Calculated properties

TiGeSi in F222, (110) slab, 6.3 Å film by PET-OMAD-S (machine-learned potential) -> surface energy 1.83 J/m^2
B2 InPd, Fe on the In site, 1 in 16 by PBEsol -> energy of substitution 1.44 eV
ZnLaSbO in P4/nmm, neutral Zn vacancy, 32-atom cell by r²SCAN -> avg. 1NN radial relaxation around the defect (+ outward, − inward) -0.109 Å, maximum host-atom displacement Δr_max 0.148 Å
In2Ga3As5 in R3m, (11-20) surface, 4.1 Å film by optB88-vdW -> theoretical min. direct gap 1.778 eV [experimental value: Ga0.6In0.4As (alloy, F-43m): band gap 0.9 eV (polycrystal, direct, n-type, extrapolated to 0 K, optical absorption)]
HfTiCN in R3m by PBE -> atomic volume 11.1 Å³ per atom
ordered Sb2S0.5Te2.5 in P1, Br on the Te site (site 3 of 5), 1 in 15 by PBE+D3(BJ) -> lattice constant a 4.251 Å, b-axis lattice constant 7.310 Å, c 10.08 Å, average distance from the dopant site to its 3 nearest neighbors 3.043 Å, relative change in mean atomic volume 0.214 %
theta-alumina in C2/m by LDA -> theoretical energy band gap 4.59 eV [experimental value: band gap 7.4 eV (θ)]
ordered Sn0.2Si0.3Ge0.5 in C2, C on the Ge site (site 2 of 3), 20% C by WC -> theoretical largest spacing between adjacent energy levels near the Fermi level 0.216 eV, theoretical electronic gap between occupied and empty levels 0.216 eV
ZnCa2Ge3H2 in Pm, Li on the Ca site (site 1 of 2), 1 in 8 by PBE -> average DOS within approximately ±0.4 eV of the Fermi level 0.113 states/eV per atom
Nb4Zr8CN11 in P-3m1 by PBEsol -> average DOS within approximately ±0.4 eV of the Fermi level 0.345 states/eV per atom
ordered GeS0.2Se0.4Te0.4 in Cm, (010) slab, 4.0 Å film by PBEsol -> E_vac − E_CBM 3.72 eV
MoZrN2 in P-6m2, neutral interstitial H, 32-atom cell by PBE -> average DOS within approximately ±0.4 eV of the Fermi level 0.422 states/eV per atom
In4CuAg in Cmme by PET-OMat-S (machine-learned potential) (remark: doubtful: it relaxed to a cell whose proportions differ from the given one's by over 8%; without LO-TO splitting) -> highest Γ-point phonon frequency 156 cm^-1
2H-aluminum phosphide, (11-20) slab, 11.7 Å film by rSCAN (remark: doubtful: it includes the strain energy of another functional's geometry) -> surface energy 0.94 J/m^2
cesium chloride, (110) film, about 14 Å thick by PBEsol -> E_vac − E_CBM 0.95 eV
Ni2SbPS6 in P31m by rev-vdW-DF2 -> total magnetic moment per atom 0.18 μ_B/atom
VWNb2O8 in Cmm2, (010) slab, 6.8 Å film by PBEsol (remark: not the ground state; doubtful) -> total magnetic moment per atom 0.23 μ_B/atom
Co2CaGe2 in I4/mmm, (101) slab, 11.1 Å film by optB86b-vdW -> average DOS within approximately ±0.2 eV of the Fermi level 0.697 states/eV per atom
W3Ge2Si4 in Fmm2, neutral Ge vacancy, 27-atom cell by vdW-DF -> average DOS within approximately ±0.4 eV of the Fermi level 0.345 states/eV per atom
ordered Ta0.5Nb0.5C in R-3m, neutral Nb vacancy, 28-atom cell by r²SCAN -> average DOS within approximately ±0.4 eV of the Fermi level 0.264 states/eV per atom
Zn2CdO3 in P3m1, (11-20) slab, 8.4 Å film by PBEsol+D3 (remark: doubtful: it includes the strain energy of another functional's geometry) -> surface energy 1.17 J/m^2
NbW3S2Se6 in P1, neutral W vacancy (site 1 of 3), 24-atom cell, from the pure elements by PBEsol (remark: doubtful: it includes the strain energy of another functional's geometry) -> energy of formation 4.76 eV
Sr3P4 in Fdd2, (010) surface, 8.6 Å film by PBE0@PBE -> theoretical energy band gap 2.36 eV
Si3C in P-4m2, Ga on the Si site (next to 2 C), under +1.2% of biaxial strain in the (001) plane, 1 in 24 by PET-OMAD-S (machine-learned potential) -> energy of substitution 0.25 eV
WVN2 in P63/mmc by PBE -> average DOS within approximately ±0.4 eV of the Fermi level 0.301 states/eV per atom
Janus SnSSe in P3m1, sheet, 2 layers by r²SCAN+rVV10 (remark: doubtful) -> E_vac − E_CBM 5.57 eV
In3Al3Se4S2, sheet by PBEsol+D3(BJ) (remark: doubtful) -> ionization energy 6.10 eV
Fe2CoNi in P4/mmm, (110) surface, 6.1 Å film by PBEsol -> surface energy 2.31 J/m^2
gallium phosphide in R-3m, (11-20) slab, 3.9 Å film by PBE -> surface energy 0.67 J/m^2 [experimental value: GaP (zinc-blende, F-43m): surface energy 1.9 J/m² ((110) face)]
Ti3Pb in P63/mmc by SevenNet-0 (machine-learned potential) -> ΔEf -0.12 eV per atom
ordered Hf1.5Zr0.5CSi in Pm by r²SCAN -> Zr–neighbour distance averaged over the 7 closest atoms 2.613 Å, Hf–neighbour distance averaged over the 7 closest atoms 2.619 Å
Mn2FeSn in Ama2, (100) surface, 6.3 Å film by PBEsol -> vacuum work function 4.47 eV